{"compound": "bilayer of GaSe-type Ga2SSe (S-Ga-Ga-Se from the bottom) sliding from AbbA BaaB to AbbA CbbC stacking", "system": "site order: bottom to top, uppercase = anion", "method": "LDA", "remark": "not checked against measurements", "peak interlayer shear stress (out of AbbA BaaB stacking) [MPa]": 279}
{"compound": "SnS₂ on HfS₂ (antiparallel heterobilayer, AbC AcB → AbC BaC sliding)", "system": "stacking sequence read from the bottom up, capital letters denote anions, lattice-matched by strain", "method": "rev-vdW-DF2", "remark": "not checked against measurements", "peak interlayer shear stress (out of AbC AcB stacking) [MPa]": 375}